First-principles data

With BEEF-vdW, we obtain for Mg1 S4 Se1 Zn4 (space group Imm2, #44) a hole mass (harmonic mean over directions) of 0.483 m_e.
Measurements on CaZrO3 (Pnma) find a Young's modulus of 180 GPa (ceramic). Calculations on calcium zirconate (space group Cmcm, #63) with PBEsol yield a hole mass (harmonic mean over directions) of 0.951 m_e, a shear modulus (Hill average) of 68.25 GPa, a Young's modulus (Hill average) of 176.9 GPa, a Poisson's ratio (Hill average) of 0.296 and a longitudinal speed of sound in a polycrystal of 7.017 km/s.
With LDA, we obtain for N2S3Cl2 (space group P21) a hole mass (harmonic mean over directions) of 2.135 m_e.
Calculations on Cd1 Mg1 S2 (space group Cm, #8) with r²SCAN yield a hole mass (harmonic mean over directions) of 0.609 m_e, a shear modulus (Hill average) of 19.11 GPa, a Young's modulus (Hill average) of 51.91 GPa, a Poisson's ratio (Hill average) of 0.358, a longitudinal speed of sound in a polycrystal of 4.982 km/s and a transverse speed of sound in a polycrystal of 2.343 km/s.
Calculations on O8 Si1 Sn3 (space group P3, #143) with r²SCAN (remark: doubtful) yield a hole mass (harmonic mean over directions) of 4.333 m_e.
Calculations on Hg4 O8 Sr3 Zn1 (space group R-3m, #166) with r2SCAN+D3(BJ) (remark: doubtful) yield a hole mass (harmonic mean over directions) of 2.295 m_e.
With PBEsol, we obtain for Au2 S1 Se5 Th2 Tl2 (space group Amm2, #38) a hole mass (harmonic mean over directions) of 0.574 m_e, a median energy of the optical transitions of 3.837 eV and an energy of mixing from ThTlAuSe3 and ThTlAuS3 in the Cmcm structure of 0.572 meV/atom.
Calculations on Be1 Hg1 S4 Zn2 (space group R3m, #160) with r²SCAN yield a hole mass (harmonic mean over directions) of 0.538 m_e.